DFT results

We ran BEEF-vdW on rev-vdW-DF2 geometries on an ordered monolayer of the silanetriol C10H7F17O3Si (O-H* + R-Si(OH)3 → O-Si(OH)2R* + H2O, R = 1H,1H,2H,2H-perfluorodecyl) on monoclinic HfO$_2$(001) hydroxylated to 7.6 bridging OH nm⁻² (remark: not checked against measurements; the silanes aren't cross-linked; a small difference, which magnifies errors) and found that its reaction energy per added molecule (on going from 2.53 to 3.79 per nm², negative if favourable) is -1.6 eV.